First-principles data

## Si diffusion via the O–Si⁴⁺–O path at the +0.7%-strained SiO2/Si(001) interface (model A, hop around site 18, ∠Si–O–Si = 144° and 154°)
HSE06 (CP2K, on relaxed structures) results
migration barrier: 1.90 eV

## silicon atom jump along the Si⁰–Ge–O pathway, where germanium replaces Si³⁺, in model A of the Si(001)–SiO2 interface (entry 1, with Si–Si length 2.39 Å and Si–O–Si bond angle 118°)
HSE06 (CP2K, on relaxed structures, arrangements: 3, force limit: 0.02, spin orbit: False, test path: True) results
migration barrier: 1.21 eV

## Ge migration along O–Si⁴⁺–O at the Si(001)/SiO2 interface (model A, site 17, Si–O–Si angles 142° and 165°)
r2SCAN (VASP, on a learned potential's structure, spin orbit: False) results
migration barrier: 0.78 eV

## Se migration along the Si⁰-Si²⁺-O path at the Si(110)/SiO2 interface (model C, entry 10, Si-Si bond length 2.40 Å, Si-O-Si bond angle 135°)
HSE06 (VASP, on relaxed structures) results
migration barrier: 1.76 eV

## B jump along Si¹⁺→O→Si⁴⁺ (crossing no. 34, θ(Si–O–Si) = 164°) in SiO2/Si(110) interface structure A strained by +0.7%
HSE06 (VASP, on relaxed structures, hybrid on mesh: True) results
migration barrier: 0.94 eV

## C hopping along O-Si⁴⁺-O in amorphous SiO2, model C (around 79: Si-O-Si 138° and 132°)
HSE06 (VASP, on relaxed structures) results
migration barrier: 2.32 eV

## a-SiO2 model C O diffusion step at site 1 (path O-Si⁴⁺-O, Si-O-Si 109°/131°)
HSE06 (VASP, on relaxed structures, arrangements: 3, test path: True) results
migration barrier: 2.10 eV

## As jump across site 4 (∠Si–O–Si = 129°) along Si³⁺–O–Si⁴⁺ in model A of the Si(110)–SiO2 interface
r2SCAN (CP2K, on a learned potential's structure, spin orbit: False) results
migration barrier: 0.52 eV

## atom of sulfur moving across linkage 15 (Si²⁺-O-Si⁴⁺, bond angle of 142 degrees) in model A of the interface between Si(001) and SiO2
r2SCAN (VASP, on a learned potential's structure, repeats: 2x2x1) results
migration barrier: 0.98 eV

## Sb hopping along Si²⁺-Si³⁺-O at a Si(001)/SiO2 interface, model B (entry 6: Si-Si 2.32 Å, Si-O-Si 137°)
HSE06 (VASP, on relaxed structures, arrangements: 3, force limit: 0.02) results
migration barrier: 1.38 eV

## Na hopping along O-Si⁴⁺-O at a Si(001)/SiO2 interface, model B (around 15: Si-O-Si 143° and 135°) at -1.5% strain with charge +1
HSE06 (CP2K, on relaxed structures) results
migration barrier: 0.0200 eV

## O-to-O hopping of phosphorus across Si⁴⁺ in glassy SiO2 (model A, around site 79, ∠SiOSi = 137° and 138°)
HSE06 (VASP, on relaxed structures, mesh: 1, relaxer: hse06, test path: True) results
migration barrier: 1.51 eV

## K diffusion jump across site 8 along the 133° Si3+–O–Si4+ linkage in model A of the (111) Si/SiO2 interface at a strain of -2.4%
HSE06 (CP2K, on relaxed structures, arrangements: 3, test path: True) results
migration barrier: 0.0800 eV